Computed values

At the r²SCAN level, Na at the bcc Mo Σ5 (210)[001] symmetric tilt GB (1 solute atom per 0.89 nm²) (remark: not checked against measurements) shows a free-surface segregation energy from a substitutional site in bulk Mo (negative if bound) (solute left where the cleavage finds it) of -3.01 eV.